* indium phosphide (#216), In-site Cu at the 30° P-core Shockley partial, Burgers vector 1/6⟨112⟩, line along ⟨110⟩, glide plane (111), core structure: glide set, with its core atoms paired along the line, one defect per 16.7 Å of line: DFT (r2SCAN) distance from Cu to its nearest atom (at the core, charge -1) 2.32 Å, Löwdin charge of Cu (at the core, charge -1) 0.81 e, Hirshfeld moment of Cu (at the core, charge -1) 0.28 μB, distance of its best site from the core's centre (charge -1) 2.0 Å, excess Voronoi volume of its best site in the clean core (charge -1) 9.8 %
* oxygen interstitial in a-In2O3, mean across sites: hybrid DFT (HSE06) (remark: a learned potential made the glass; not checked against measurements, and a related check on crystals missed; the RPA puts such levels lower in energy) transition level below conduction band (0/-2) 0.59 eV
* monoclinic HfO2 (P21/c), Ti on Hf's site next to Zr on Hf's site, charge -1, spin 1/2, about C1 symmetry, nucleus: Hf with 7 O at 2.04 to 2.29 Å, 3.22 Å from the atom with the most spin: r2SCAN on HSE06 geometries net spin on the atom (in its Voronoi cell) 0.001 electrons
* Ru2Al3 (I4/mmm), He migration by the interstitial mechanism: DFT (r2SCAN) (remark: not checked against measurements; reaching this path from the most stable site may cost more) migration barrier for diffusion within the (001) plane (without zero-point energy) 0.45 eV, migration barrier for diffusion within the (001) plane (with zero-point energy) 0.42 eV
* (210) surface of orthorhombic Hf0.5Zr0.5O2 in space group Pbca (No. 61), long axis a, water at μ = -1.5 eV w.r.t. the isolated H2O energy at 0 K, minimum-energy termination found: r2SCAN+rVV10 (remark: not checked against measurements) water coverage 4.1 H2O per nm²
* In-Ga-Zn oxide (amorphous, 1:3:2 metal atomic ratio), Zn atom (bonded to 4 O; 2.59 Å from the defect) at interstitial H (charge +1; as a hydroxyl; nearest metals Zn at 2.4 Å, In at 2.5 Å, Zn at 2.6 Å, Ga at 2.8 Å and Zn at 3.5 Å): DFT (r2SCAN) (remark: such values missed their lab check; a learned potential made the glass) quadrupole coupling C_Q of ⁶⁷Zn -27.8 MHz, field-gradient asymmetry η 0.65
* amorphous Ni50Ta50 with one added Hf atom, relaxed from the largest voids, site-averaged: PBEsol on r2SCAN geometries (remark: not checked against measurements; a learned potential made the glass; other atoms move most in some hops) solution energy at the easiest hop's saddle (against bulk Hf) 2.08 eV
* Hf0.25Zr0.75O2 (polar orthorhombic Pca2₁) doped with Sc on 6.25% of the cation sublattice and charge-balanced by vacancies on 1.56% of O sites, cell relaxed to zero stress, single Zr23Hf7Sc2O63 SQS, lowest-energy polarization inversion path found with no imposed uniformity, 32 f.u.: DFT (r2SCAN) (remark: not checked against measurements; its saddle is one of uniform reversal) switching barrier 33.4 meV per formula unit
* In-Ga-Zn oxide (amorphous, 1:4:1 metal atomic ratio), O atom (neighbours Ga at 1.86 Å (which has 5 O), Ga at 1.86 Å (3 O); 3.15 Å from the defect) at an O vacancy (charge 0; the missing O was bonded to 3 Ga; nearest metals Ga at 1.5 Å, Ga at 1.7 Å, Ga at 2.5 Å, Ga at 3.3 Å and Ga at 3.5 Å), spectrum broadened by 1 eV, photon energies calibrated using the experimental ZnO peak: LAK with a full core hole on r2SCAN geometries (remark: not checked against measurements; a learned potential made the glass) peak cross-section of the O K-edge absorption (1st of 5 peaks) 1.16 Mb, peak cross-section of the O K-edge absorption (2nd of 5 peaks) 0.77 Mb, peak cross-section of the O K-edge absorption (3rd of 5 peaks) 0.57 Mb, peak cross-section of the O K-edge absorption (4th of 5 peaks) 0.42 Mb, peak cross-section of the O K-edge absorption (5th of 5 peaks) 0.39 Mb
* aqueous conversion of [Mg(C2H5O7P2)(H2O)4]⁻ (octahedral, singlet, ligand bound by 2 phosphoryl O, protonated at alcohol O and phosphoryl O) to [Mg(C2H5O7P2)(H2O)4]⁻ (octahedral, singlet, ligand bound by 1 alcohol OH and 1 phosphoryl O, protonated at coordinated alcohol O and phosphoryl O), ligand, in any protonation state: 1-hydroxyethane-1,1-diphosphonate: ωB97M-V/SMD//B3LYP-D4 with no outer waters (remark: not checked against measurements) standard Gibbs energy change at 25 °C 10.6 kJ/mol
* boundary diffusion of the substitutional-Ni/Ru-site-vacancy pair along the Σ3 (111) symmetric tilt boundary with [1-10] tilt axis in CsCl-type RuAl: RPBE (remark: not checked against measurements) migration barrier (along [1-10]) 2.12 eV, migration barrier (along [11-2]) 2.12 eV, migration barrier in the easiest direction minus the bulk's 0.11 eV, migration barrier in the easiest direction minus the bulk's, plus the segregation energy -0.65 eV
* cyclo[CCCH2CHCCHCH2CH]* + O* → cyclo[CCCHCH2CHCCHCH]* + OH* on Pt(111): optB88-vdW//rev-vdW-DF2 (remark: the same calculation in rev-vdW-DF2 missed its lab check) activation barrier from the separately adsorbed reactants 1.55 eV
* zinc-blende BP (F-43m), Mn on B's site: hybrid DFT (HSE06) (remark: this method missed its lab check on levels) emission width at 300 K (hole capture at charge -1) 0.23 eV
* Si_3≡C• defect near the interface of SiO2 on the polar faces of 4H-SiC, 0.8 Å into the 4H-SiC from interface 2, the C face, (000-1), of 4H-SiC against SiO2, total charge 0, reaction: C-H + H2O → C-OH + H2: DFT (r2SCAN) (remark: one path at one site in one model; a lower spin state wasn't relaxed; not checked against measurements) forward barrier 5.94 eV, reverse barrier 3.62 eV
* reaction Cu(hfac)2(g) + 4 [AlH(CH3)2]2(g) → CuAl2(s) + 2 AlH2(hfac)(g) + 4 Al(CH3)3(g) + 4 CH4(g), hfac: hexafluoroacetylacetonate: optB88-vdW//rev-vdW-DF2 (remark: this method missed its lab check, putting depositions too far uphill) electronic reaction energy -3.13 eV, reaction free energy with each gas at 1 bar (200 °C) -6.39 eV, reaction free energy with each gas at 1 bar (300 °C) -7.06 eV, reaction free energy with each gas at 1 bar (400 °C) -7.72 eV
* sphalerite zinc selenide, Sb-for-Zn substitution, q = +1, defect density 1×10²⁰ cm⁻³, without phonon-carrier scattering: PBEsol (partly with r2SCAN force constants) + T-matrix and Boltzmann transport (remark: the same calculation in r2SCAN missed its lab check on dopants that give free carriers; the defect's scattering is probably a little low; from a small supercell, whose images affect the defect strongly) mean phonon-defect scattering rate from the force-constant change alone (0.5 THz) 0.73 ns⁻¹, mean phonon-defect scattering rate from the force-constant change alone (1 THz) 62 ns⁻¹, mean phonon-defect scattering rate from the force-constant change alone (1.5 THz) 83 ns⁻¹, mean phonon-defect scattering rate from the force-constant change alone (2 THz) 49 ns⁻¹, mean phonon-defect scattering rate from the force-constant change alone (3 THz) 15 ns⁻¹
* silanol-terminated SiO2 (α-cristobalite, (101) face) with 4.9 single ≡Si–OH sites per nm², C atom (in C12H21O5Ti; bonded to 3 H and C; C-C 1.51 Å; one of 4 alike) of the adsorbed product of the step O-Ti(C5Me5)(OMe)2* + O3 → O-Ti(OMe)2(C5Me5O3)* (earlier: Ti(C5Me5)(OMe)3 binds at O-H and loses OMe as MeOH), coverage 0.61 × 10¹⁴ cm⁻²: PBEsol ΔSCF on r2SCAN+rVV10 geometries (remark: its lab check passed, but had no case like this; the product may have lower forms) core-level C 1s binding energy (from the vacuum level of the adsorbate-free surface, calibrated to one measured line) 290.17 eV
* amorphous In-Ga-O with In:Ga = 1:2, Ga atom (bonded to 4 O at 1.78 to 1.89 Å), defect-free quenched configuration #8: LAK on r2SCAN geometries (remark: such values missed their lab check; a learned potential made the glass) quadrupole coupling C_Q of ⁷¹Ga -17.0 MHz
* reaction of [Y(C2H3O2)(H2O)6]²⁺ with C2H3O2⁻ in water to give [Y(C2H3O2)2(H2O)5]⁺ and H2O, ligand, in any protonation state: acetate: ωB97M-V/SMD//B3LYP-D4 with no outer waters (remark: this method missed its lab check; the method's mean absolute error on like measurements is 9.3 log units) log10 of the binding constant at 25 °C 8.3, standard Gibbs energy of reaction at 25 °C -47.2 kJ/mol
* TaN (P-6m2), interstitial Cl, most stable site, Cl takes a site of N and pushes that atom out, Cl next to 6 Ta and 4 N, host N displaced off the lattice sites, Cl taken from HCl with release of H2: PBEsol on rescaled r2SCAN geometries (remark: not checked against measurements; the small cell strains the interstitial, raising its energy) solution energy (without zero-point energy) 9.82 eV, solution energy (with zero-point energy from r2SCAN) 9.86 eV
* clean InN(0001) surface with indium adatoms in a (2×2) arrangement, reaction SiH2Cl2(g) → SiH2Cl* + Cl* (dissociative adsorption; SiH2Cl goes to the In adatom and Cl to the In rest atom) at an adatom and the nearest rest atom (bare In and bare In), periodic surface cell, 1.30 nm²: rev-vdW-DF2//r2SCAN+rVV10 (remark: not checked against measurements; its electronic state is in doubt) adsorption energy before reaction (negative if bound) -0.46 eV
* clean β-Si3N4(0001) surface, etch step *NH2 + *NH → *N + NH3(g) (NH3 forming from NH2 and a neighbouring NH; once the site has reacted with 3 HBr), supercell cross-section 1.50 nm²: r2SCAN+rVV10 (remark: the initial surface may have a lower form; the surface is metastable, as it has a lower form) highest occupied level of the slab (before the step, relative to vacuum) -5.95 eV, lowest unoccupied level of the slab (before the step, relative to vacuum) -3.51 eV
* surface reaction HfH(NH2)F_ads → HfH(NH2)_ads + F_ads on HfN(100), Hf/N termination: harmonic transition-state theory on optB88-vdW//rev-vdW-DF2 (remark: the same calculation in rev-vdW-DF2 missed its lab check on barriers) log10 of the forward rate constant in s⁻¹ (200 °C) 2.1, log10 of the forward rate constant in s⁻¹ (300 °C) 4.0, log10 of the forward rate constant in s⁻¹ (400 °C) 5.3, log10 of the backward rate constant in s⁻¹ (300 °C, per site at unit coverages) 5.9
* HfO2 on Si(001) with an interfacial SiO2 layer, O vacancy (charge 0; 0.2 Å into the Si from the Si/SiO2 interface at the channel's lower face; nearest its centre are Si at 1.3 Å, Si at 1.3 Å and O at 2.3 Å) in a stack: PBEsol on HSE06 geometries (remark: atoms' shifts narrowly missed their lab check; one small model of the interface) initial-state Si 2p binding-energy shift caused by the defect (one atom 3.0 Å from the defect's centre, the higher in value of 2 sorts there) 0.10 eV, initial-state Si 2p binding-energy shift caused by the defect (mean over 2 atoms 3.1 Å from the defect's centre) 0.08 eV, initial-state Si 2p binding-energy shift caused by the defect (one atom 3.2 Å from the defect's centre) 0.12 eV, initial-state Si 2p binding-energy shift caused by the defect (one atom 3.3 Å from the defect's centre) -0.03 eV, initial-state Si 2p binding-energy shift caused by the defect (one atom 3.5 Å from the defect's centre) -0.09 eV, initial-state O 1s binding-energy shift caused by the defect (one atom 3.6 Å from the defect's centre) 0.06 eV
* the reaction AlCl3* → AlCl2* + Cl* on Al/Rh-terminated RhAl(110) precovered with 3.0 PF3 per nm², 1.01 nm² cell: harmonic transition-state theory on r2SCAN+rVV10//rev-vdW-DF2 (remark: the same calculation in rev-vdW-DF2 missed its lab check on clean surfaces' barriers; the layer rearranges into a higher form than its reference, and a lower one may exist; no saddle was found on the path; may be too fast, as any rise to the separated fragments isn't counted) log10 of the forward rate constant in s⁻¹ (200 °C) 12.4, log10 of the forward rate constant in s⁻¹ (300 °C) 12.6, log10 of the forward rate constant in s⁻¹ (400 °C) 12.8, log10 of the reaction probability per collision from the gas (300 °C, if the layer doesn't block it) 0.0
* P6_3mc ZnO with a substitutional H_O concentration of 5.9×10²⁰ cm⁻³ (1.39% of O sites), neutral dopants in a periodic supercell, undoped r2SCAN lattice parameters, without SOC: DFT (r2SCAN) (remark: not checked against measurements) Fermi level above the conduction band edge (undoped host with as many electrons in rigid bands) 0.869 eV, density of states at the Fermi level (undoped host with as many electrons in rigid bands) 1.4e+21 per eV per cm³
* rutile MgF2 (P42/mnm), interstitial Ru, with the pure elements as reservoirs: hybrid DFT (HSE06) (remark: a lower state may be missing; a hybrid suits this metal reservoir poorly; not checked against measurements) formation energy with Fermi level in mid gap 5.83 eV, most stable charge with Fermi level in mid gap 2 e, formation energy with Fermi level at valence band top (charge +4) -7.38 eV, formation energy with Fermi level at valence band top (charge +3) -6.61 eV, formation energy with Fermi level at valence band top (charge +2) -3.64 eV, formation energy with Fermi level at valence band top (charge +1) 1.48 eV
* O dangling bond (backed by one Si) with added F near the interface of SiO2 on Si0.75Ge0.25(001) strained to Si, 5.4 Å into the a-SiO2 from interface 1: HISS (remark: one site in one model; one charge is only metastable; a lower structure may be missing; the passivant doesn't stay bonded at the defect; the defect moves or rebonds away from this site; the same calculation in HSE06 missed its lab check) transition level above valence band of Si0.75Ge0.25 (0/-1) -0.73 eV, transition level above valence band of Si0.75Ge0.25 (-1/-2) 1.46 eV
* hydroxylated α-Al2O3(1-102), with 4.1 terminal OH and 4.1 bridging OH per nm², after adsorbing 0.8 HCl per nm², reaction HCl(g) → HCl(surface, split or whole), 1.22 nm^2 surface supercell: RPBE//r2SCAN+rVV10 (remark: not checked against measurements; the starting surface has a lower form) mean reaction energy (from zero up to this coverage) -1.42 eV
* SiH3CH3* → SiH2CH3* + H* on Cl-precovered, Si-terminated NiSi2(111) (9.5 Cl/nm²), cell cross-section 1.15 nm^2: harmonic transition-state theory on RPBE//rev-vdW-DF2 (remark: the surface itself rearranges; the layer rearranges into a higher form than its reference, and a lower one may exist; the reactant is unbound in this method, so this means little) log10 of the forward rate constant in s⁻¹ (200 °C) -16.6, log10 of the forward rate constant in s⁻¹ (300 °C) -11.8, log10 of the forward rate constant in s⁻¹ (400 °C) -8.4
* Sb-doped Σ3 (111)[1-10] symmetric tilt grain boundary of fcc Cu, 1 solute atom per 0.66 nm²: DFT (r2SCAN) (remark: this method missed its lab check) segregation energy from a substitutional site in bulk Cu (negative if bound) (most stable site) 0.00 eV
* beta-Ga2O3 (C2/m), Hf on Ga's site next to a vacancy of O, on the Ga site with 6 O neighbours at a mean 2.00 Å and the O site with 4 Ga neighbours at a mean 2.01 Å, net spin 1 μB at charge +2 and 0 μB at charge +1, in a metastable form at charge +2 and +1: hybrid DFT (HSE06) (remark: one charge is never the lowest (negative U); the pair isn't bound at some charges; such barriers missed their lab check, and real ones can be far lower) classical capture barrier from the configuration-coordinate curves (electron capture at charge +2) 0.13 eV, Marcus capture barrier (electron capture at charge +2) 0.10 eV